When AgMnInTe3 (space group P1) is calculated with LDA, the maximum local spin moment is 4.585 μB. When PdGdKO3 (space group C2/m) is calculated with TASK, the maximum local spin moment is 6.746 μB.